HISS predicts that nitrogen vacancy near the interface of silicon (001) with Si₂N₂O (1.4 Å from interface 1 on the amorphous Si₂N₂O side, bonded to 3 Si atoms, EF at the valence-band top of Si, relative to molecular N₂) (remark: one site in one model; not checked against measurements) has an E^f (q = +1) of 1.82 eV and an E^f (q = 0) of 3.82 eV.
r2SCAN-D4/SMD//B3LYP-D4 with no outer waters predicts that the reaction [Ce(H₃SiO₄)(H₂O)₇]²⁺ + H₃SiO₄⁻ ⇌ [Ce(H₃SiO₄)₂(H₂O)₆]⁺ + H₂O in aqueous solution (ligand, in any protonation state: silicate) (remark: the same calculation in ωB97M-V/SMD missed its lab check; the method's mean absolute error on like measurements is 10.1 log units; Ce's f orbital was held fixed, which can move it by several kJ/mol) has a common logarithm of the equilibrium binding constant at 25 °C of 10.1.
HSE06 on r2SCAN geometries gives an In atom (bonded to 5 O; 2.94 Å from the defect) at interstitial H (charge -1; as a hydroxyl; nearest metals In at 2.6 Å, In at 2.7 Å, In at 2.9 Å, In at 3.2 Å and In at 3.2 Å) in amorphous-phase In₂O₃ (remark: such values missed their lab check, which had only other elements; a learned potential made the glass; metals trap two of the electrons, and in HSE06 such forms are almost never as stable as charge +1; includes a lasting rearrangement of the glass) a ¹¹⁵In quadrupolar coupling constant C_Q of 182 MHz.
r2SCAN molecular dynamics gives the recoil ejection of GeH from the surface of Ge(100)-(2×1) with one OH and one H on each dimer, all OH on the same side of the dimer row (recoil: 8.223 eV to whole GeH, direction: outward normal, Ge-Ge bonds to surface: 3, depth of group's Ge below highest atom: 2.12 Å, cell: 1.28 nm², temperature: 0 K, one trajectory) a height gain of the GeH after 124.71 fs of 3.51 Å, a height gain of the GeH after 154.81 fs of 4.00 Å and a height gain of the GeH after 187.88 fs of 4.51 Å.
r²SCAN gives a Zn atom (bonded to 4 O; 3.77 Å from the defect) at an O vacancy with one H 4.0 Å away (charge -1; as H on metal; the missing O was bonded to 1 Ga and 2 Zn; the metals nearest to the vacant site are Zn at 1.4 Å, Zn at 1.7 Å, Ga at 2.1 Å, Ga at 3.1 Å and Zn at 3.2 Å) in amorphous Ga-Zn oxide (Ga:Zn = 1:2) (remark: not checked against measurements; a learned potential made the glass; metals trap two of the electrons, and in HSE06 such forms are almost never as stable as charge +1; without the cell's charged background, about 0.2 eV higher per unit of positive charge; with the core hole its sign may differ) an initial-state zinc 1s core-electron binding energy minus its mean value in the film without defects of 0.04 eV and a Zn 1s BE shift (initial state only, same atom, defective minus pristine) of 0.01 eV.
r²SCAN gives polar orthorhombic (Pca21) HfO2 with Tm on 6.25% of the cation sites and compensating vacancies on 1.56% of the O sites (stress-free, one quasi-random Hf30Tm2O63 cell, uniform polarization reversal with oxygen crossing the cation planes, through Pbcm) (remark: not checked against measurements) a ferroelectric switching barrier of 178.1 meV per formula unit, a total energy change on polarization reversal with the dopant configuration frozen of 2.9 meV per formula unit and a half of the polarisation reversal 2P_s along the c-axis of 68.4 μC/cm2.
HSE06 on r2SCAN geometries gives an O atom (bonded to 1 In and 2 Ga; 2.69 Å from the defect) at an O vacancy with one H 3.0 Å away (charge -1; as H on metal; the missing O was bonded to 3 Ga; the metals nearest to the vacant site are Ga at 1.4 Å, Ga at 1.7 Å, Ga at 2.2 Å, Ga at 3.5 Å and Ga at 3.5 Å) in amorphous In-Ga oxide (In:Ga = 1:5) (remark: such values missed their lab check; a learned potential made the glass; metals trap two of the electrons, and in HSE06 such forms are almost never as stable as charge +1; includes a lasting rearrangement of the glass) a C_Q(¹⁷O) of 6.22 MHz.
HSE06 predicts that the complex formed by a Ga vacancy and In substituting for Ga in β-gallia (#12) (charge -1, spin 1, on the Ga site with 4 O at a mean 1.84 Å and the Ga site with 6 O at a mean 2.00 Å, about Cs symmetry, nucleus: O with 4 Ga at 1.87 to 2.10 Å, 9.73 Å from the atom with the most spin, mean of 2 alike) has a ¹⁷O A-tensor eigenvalue of smallest magnitude of 0.16 MHz, a ¹⁷O A-tensor eigenvalue of intermediate magnitude of 0.17 MHz, a ¹⁷O principal hyperfine coupling constant (largest in magnitude) of -7.20 MHz and a core-polarization contribution to the ¹⁷O isotropic hyperfine coupling constant of 1.91 MHz.